Computed values

- diamond (C), substitutional iridium, charge 0, spin 1/2, about C3v symmetry, nucleus: C with 4 C at 1.50 to 1.56 Å and 1 Ir at 2.50 Å, 2.5 Å from the atom with the most spin, mean of 3 alike: hybrid DFT (HSE06) ¹³C hyperfine A-tensor eigenvalue closest to zero -14.3 MHz, middle principal component of the carbon-13 HFC tensor (ordered by magnitude) -16.1 MHz, ¹³C hyperfine tensor eigenvalue with the largest absolute value -16.8 MHz, core-polarization contribution to the ¹³C isotropic hyperfine coupling constant 2.10 MHz
- 4H-SiC in P63mc, As on Si's site next to F on C's site, 4H polytype, charge +1, spin 1/2, on the hexagonal site of Si and the quasi-cubic site of C, about C1 symmetry, nucleus: C with 4 Si at 1.87 to 1.89 Å, 4.62 Å from the atom with the most spin: hybrid DFT (HSE06) ¹³C hyperfine A-tensor eigenvalue closest to zero 20.4 MHz, middle principal component of the carbon-13 HFC tensor (ordered by magnitude) 20.5 MHz, ¹³C hyperfine tensor eigenvalue with the largest absolute value 23.7 MHz, core-polarization contribution to the ¹³C isotropic hyperfine coupling constant -0.47 MHz
- sapphire (Al$_{2}$O$_{3}$), complex of a carbon substitutional on aluminum and a calcium substitutional on aluminum, charge -3, spin 1/2, about C1 symmetry, nucleus: C with 2 O at 1.41 to 1.46 Å, 1 Al at 2.04 Å and 1 Ca at 2.75 Å, part of the defect and with the most spin: hybrid DFT (HSE06) ¹³C hyperfine A-tensor eigenvalue closest to zero 225 MHz, middle principal component of the carbon-13 HFC tensor (ordered by magnitude) 228 MHz, ¹³C hyperfine tensor eigenvalue with the largest absolute value 479 MHz, core-polarization contribution to the ¹³C isotropic hyperfine coupling constant -90.2 MHz
- ordered Hf$_{0.5}$Zr$_{0.5}$O$_{2}$ in Pc, no. 7, complex of a carbon substitutional on oxygen and a lanthanum substitutional on zirconium, polar orthorhombic phase, Hf and Zr in alternate (001) planes, charge 0, spin 1/2, on the O site with 1 Hf and 2 Zr at a mean 2.11 Å, about C1 symmetry, nucleus: C with 1 O at 1.44 Å, 1 Hf at 2.16 Å, 2 Zr at 2.18 to 2.88 Å and 1 La at 2.53 Å, part of the defect and with the most spin: hybrid DFT (HSE06) ¹³C hyperfine A-tensor eigenvalue closest to zero -1.72 MHz, middle principal component of the carbon-13 HFC tensor (ordered by magnitude) 4.26 MHz, ¹³C hyperfine tensor eigenvalue with the largest absolute value 188 MHz, core-polarization contribution to the ¹³C isotropic hyperfine coupling constant -71.3 MHz